First-principles data

## CdCu₂GeS₄ (space group P1)
hybrid DFT (HSE06) results
configurational energy (I4̄2m ordering taken as zero): 18.57 meV/atom

## Al₆HfTiTl₄ (space group Amm2)
hybrid DFT (HSE06) results
remark: doubtful: it includes the strain energy of another functional's geometry
configurational energy (I4̄2m ordering taken as zero): -0.710 meV/atom